Simulation summary

- Y2Ni3IrSi4 [P-4m2]: r²SCAN plasma frequency 4.54 eV, rms Fermi velocity 5.19 ×10⁵ m/s, resistivity times mean free path 13.1 ×10⁻¹⁶ Ω m², lowest plasma frequency 3.77 eV, highest plasma frequency 4.87 eV, resistivity times mean free path along best axis 11.3 ×10⁻¹⁶ Ω m²